{"compound": "hydroxylated monoclinic HfO2(001), with 7.6 bridging OH per nm²", "system": "band of the bend of OH bonded to two Hf (the highest in wavenumber of 5 such; one mode per cell) at the reacting site after the step O-H* + (O)2HfCl2* → (O)3HfCl* + HCl (earlier: HfCl4 binds at O-H and loses Cl as HCl, then the grafted group loses Cl as HCl to another O-H; one surface proton had also moved), 1.1 nm² cell", "method": "rev-vdW-DF2", "remark": "such values missed their lab check in r2SCAN+rVV10; the product may have lower forms", "harmonic wavenumber [cm-1]": 1140}
{"compound": "α-cristobalite SiO2(101) with 4.9 single silanols per nm²", "system": "band of the Si-O stretch of O bonded to Ru and Si (mixed with the bend of OH bonded to Ru and Si; one mode per cell) at the reacting site after the step O-Ru(EtCp)* + N2H4 → O-Ru(NHNH2)* + EtCpH (earlier: Ru(EtCp)(dmpd) binds at O-H and loses dmpd as Hdmpd; dmpd = 2,4-dimethylpentadienyl), 1.6 nm² cell", "method": "PBEsol", "remark": "such values missed their lab check in r2SCAN+rVV10; the product may have lower forms", "harmonic wavenumber [cm-1]": 993}